Computed values

Compound, Case, Method, TS distance between the H and N atoms that become bonded [Å], TS distance between the Hf and H atoms that become bonded [Å], TS bond length of the H–H bond that is cleaved [Å], TS bond length of the Hf–N bond that is cleaved [Å], Lower bound on the imaginary frequency of the transition state [cm⁻¹]
"silanol-terminated SiO2(101) in the α-cristobalite structure, αOH = 4.9 OH/nm² (single silanols only)", "reaction O-Hf(NEtMe)3* + H2 → O-HfH(NEtMe)2* + HNEtMe (co-reactant's ligand exchange; following O-H* + Hf(NEtMe)4 → O-Hf(NEtMe)3* + HNEtMe; the grafted Hf is bonded to one O and one OH of the surface), surface cell area 1.63 nm²", r2SCAN+rVV10, 1.22, 2.02, 1.13, 2.41, 492